{"formula": "hcp cadmium", "case": "biaxial ε∥ = -1.5%, (0001) plane", "xc": "DFT (PBEsol)", "remark": "doubtful: the k-mesh, or the interpolation on it, may be too coarse; without LO-TO splitting", "highest optical phonon frequency at Γ [cm-1]": 98}